First-principles data

compound  space group  theory  result
BaFe3(CO3)4  R3  r²SCAN+U  C11 129 GPa; C12 133 GPa; C13 63.9 GPa; C33 89.2 GPa; C44 2.1 GPa; C14 -20.8 GPa
Y8SiSe3S3  R-3m  DFT (r2SCAN)  bulk modulus K 78 GPa
Y4Mg3  I4/mmm  DFT (r2SCAN)  computed energy gap 0.00 eV
Nb4Mn5Al  P4/mmm  DFT (r2SCAN)  imaginary dielectric function ε_2 (interband only) at 3 eV 24; imaginary dielectric function ε_2 (interband only) at 5 eV 14